Computed values

## bare NiSi (010) substrate (Pnma axes, b < a, c), I atom (bonded to Hf, and to Si of the surface) of intact adsorbed HfI4, surface coverage 0.89 nm⁻²
r2SCAN ΔSCF on r2SCAN+rVV10 geometries results
remark: its lab check passed, but had no case like this; the thin slab distorts; the surface is metastable, as it has a lower form; partly dissociated, with a bond stretched by over 18%; at best metastable, as a reacted form is lower
I 3d5/2 BE (vs. E_F, one-point calibration to experiment): 619.46 eV